We ran RPBE//r²SCAN+rVV10 on the reaction O-Si(nPr)(OMe)2* + H2O → O-Si(OH)(OMe)2* + C3H8 (co-reactant's ligand exchange; following O-H* + Si(nPr)(OMe)3 → O-Si(nPr)(OMe)2* + MeOH; the grafted Si is bonded to one O of the surface) on α-cristobalite SiO2(101) with 4.9 single silanols per nm² (1.63 nm² cell) (remark: not checked against measurements) and found that its E_ads before reaction (negative = bound) is -0.24 eV, its energy of the separated products relative to the separated reactants is -1.40 eV, its reaction energy for the lowest-energy site found, between separated reactants and separated products is -1.41 eV, its pre-desorption reaction energy, from separated reactants to adsorbed products is -0.96 eV and its E_des (product) is -0.44 eV.
We ran r²SCAN+rVV10 on the etch step F2(g) → F (on a further Ge) + F (on its neighbour Si and the site's own Ge), with the surface's Si-Ge (the named bond) parted (the first reaction of F2 near the Ge-Si back bond of (*Si)2(*SiF)GeF) on Si0.5Ge0.5(100) 2×1 with a single F bonded to each dimer atom (at a site where one Si atom starts bonded to Si at 2.35, Ge at 2.39, Ge at 2.40, Ge at 2.40 Å, 1.22 nm² cell) (remark: not checked against measurements; one random arrangement of the alloy) and found that its E_ads before reaction (negative = bound) is -0.28 eV and its E(product) − E(separated reactants) is -5.06 eV.